Calculated properties

formula & space group & case & method & result \\
\hline
CaF2-type NiSi$_{2}$ & - & - & HSE06 hybrid DFT & DOS within ~0.2 eV of E$_{F}$ 0.236 states/eV per atom; avg. Fermi velocity v$_{F}$ 7.685 10⁵ m/s \\
MgScCu$_{4}$ & F$\bar{4}$3m, #216 & Ag on the Mg site, dopant: Ag, 25% & MS1 & DOS within ~0.4 eV of E$_{F}$ 0.498 states/eV per atom \\